Simulation summary

[r²SCAN] PdRhScY (space group F-43m, no. 216): minimum scandium–rhodium bond distance d_min = 2.91 Å, minimum yttrium–palladium bond distance d_min = 2.91 Å, minimum yttrium–rhodium bond distance d_min = 2.91 Å
[r²SCAN] CuRh₂La₂Ge₃ (space group Amm2, no. 38): minimum copper–germanium bond distance d_min = 2.40 Å, minimum rhodium–germanium bond distance d_min = 2.48 Å, minimum lanthanum–germanium bond distance d_min = 3.22 Å